First-principles data

rhombohedral Pd4Se5S3 [R3, No. 146]; PET-OMAD-S (machine-learned potential) (remark: doubtful: the cell and its end members may not have kept one structure); energy of mixing from PdSe2 and PdS2 in the Pa-3 structure: 17.20 meV/atom